CaYIr, slab cut parallel to the (110) plane, approx. thickness 7 Å, Mg instead of the outermost Ca / PBEsol / mean NN distance 2.771 Å / thickness t measured between outermost atomic centres 4.441 Å / first-neighbor distance from a substitutional site to the film's host atoms 2.757 Å
Ca2ZnNAs in P21/m, (100) surface, 12.7 Å film / PBEsol+D3 / VBM depth below vacuum 1.96 eV
double perovskite Ba2YSbO6 in Fm-3m, Er substituting for Y, 1 in 4 / r2SCAN / total magnetic moment per cell 3 Bohr magnetons / maximum atom-resolved spin moment 2.885 Bohr magnetons
SnSi7C8 in Pmm2 / GFN1-xTB (tight binding) / bulk elastic modulus 198 GPa